Calculated properties

silicon carbide (space group F-43m), Frank partial of interstitial type, Burgers vector 1/3⟨111⟩, line along ⟨110⟩, fault plane (111), lowest core structure found, dipole array with cores 15 Å apart
functional: r2SCAN
remark: the same calculation in HSE06 missed its lab check; the cell has little or no gap, so it may not be converged; bands overlap or are partly filled
highest filled level above the bulk valence band (over both cores, with a bulk gap of 1.72 eV): 1.93 eV
lowest empty level above the bulk valence band (over both cores, with a bulk gap of 1.72 eV): 1.92 eV